First-principles data

Ga₈As₇N (space group F4̄3m), temp. 300 K by r²SCAN -> wavenumber below which vibrational modes carry 50% of the heat current 54 cm-1, wavenumber below which vibrational modes carry 90% of the heat current 102 cm-1
o-HfO₂ (space group Pca2₁), temp. 600 K by r²SCAN -> wavenumber below which vibrational modes carry 50% of the heat current 73 cm-1, wavenumber below which vibrational modes carry 90% of the heat current 349 cm-1
TiOF2 (space group C2221), at 300 K by r2SCAN+rVV10 -> wavenumber below which vibrational modes carry 50% of the heat current 70 cm-1, wavenumber below which vibrational modes carry 90% of the heat current 326 cm-1
Cr₂VS₄ (space group C2/m), temp. 600 K by r²SCAN -> wavenumber below which vibrational modes carry 50% of the heat current 80 cm-1, wavenumber below which vibrational modes carry 90% of the heat current 165 cm-1